First-principles data

## O vacancy near the interface of amorphous HfO2 on single-layer WSe2, a-HfO2 side, 4.2 Å from interface 2, site with 3 Hf nearest neighbors
HSE06+D3(BJ) results
remark: one site in one model; one charge is only metastable; a nearby site is lower; a lower state of another sort isn't counted; a lower structure may be missing; this method missed its lab check
ε(+2/+1) − E_VBM (monolayer WSe2): 2.06 eV
transition level below conduction band of monolayer WSe2 (+2/+1): -0.31 eV
(+2/+1) charge transition level above the VBM of amorphous HfO2: 4.36 eV
conduction band minimum of amorphous HfO2 minus the (+2/+1) charge transition level: 1.19 eV